Calculated properties

| Formula | System | Method | Calculated VBM–CBM gap [eV] |
|---|---|---|---|
| Ru$_{3}$V | (111) film, ~9 Å thick, outermost Ru replaced by Ni | HSE06 | 0.00 |